Computed values

We ran r2SCAN on ZnRhZrMg (No. 216) and found that its ΔH_f is -0.50 eV/atom. We ran r2SCAN+rVV10 on C13H18N2OS (No. 9) and found that its ΔH_f is -0.13 eV/atom.